TiAs2-type HfSb2 by r2SCAN => computed band gap with spin-orbit coupling 0.00 eV
Ba4BiSe2 (space group I41/amd, #141) by r2SCAN+rVV10 => computed band gap with spin-orbit coupling 0.00 eV
PtAl6Ge2 (space group P-62m, #189) by r2SCAN => computed band gap with spin-orbit coupling 0.00 eV
Ti5FeSb3 (space group P63/mcm) by r2SCAN => computed band gap with spin-orbit coupling 0.00 eV
RuPt (space group Pmmn, #59) by r2SCAN => computed band gap with spin-orbit coupling 0.00 eV
V2PtSi2 (space group P4/mbm, #127) by r2SCAN => computed band gap with spin-orbit coupling 0.00 eV
L10 PtZn (space group P4/mmm) by r2SCAN => computed band gap with spin-orbit coupling 0.00 eV
CaPd3PtB (space group P6/mmm, #191) by r2SCAN => computed band gap with spin-orbit coupling 0.00 eV